{"compound": "HfSiAs", "space_group": "P4/nmm", "system": "spin-orbit: if heavy", "method": "the Boltzmann equation for a metal (r2SCAN, scaled by Ziman's formula, with PBEsol's spin-orbit correction)", "ρ_ph(77 K) from Ziman's resistivity formula [μΩ-cm]": 2.63}
{"compound": "TiTaRe2", "space_group": "Fm-3m", "method": "r2SCAN meta-GGA", "elastic shear modulus [GPa]": 124, "elastic modulus (E) [GPa]": 322}
{"compound": "Cd₃Ga₂As₂Se₂S", "space_group": "Pmn2₁", "method": "r2SCAN meta-GGA", "ΔH_f [eV per atom]": -0.62}
{"compound": "BiZnAlS₄", "space_group": "P4/nnc", "system": "(112) surface plane", "method": "r2SCAN+rVV10", "γ_surf [J/m2]": 0.46}
{"compound": "V₅ReN₃", "space_group": "Cm", "method": "r2SCAN meta-GGA", "V/N [Å3/atom]": 10.6}
{"compound": "Sc₂SeS₂", "space_group": "R3̄m", "method": "HSE06+D3", "calculated bandgap energy [eV]": 2.53}
{"compound": "Gd₂ZrO₅", "space_group": "Cmcm", "method": "r2SCAN meta-GGA", "ΔH_f [eV per atom]": -3.70}
{"compound": "Na4CdP2", "space_group": "Pmn21", "method": "r2SCAN+rVV10", "net magnetic moment μ [Bohr magnetons per atom]": 0.00}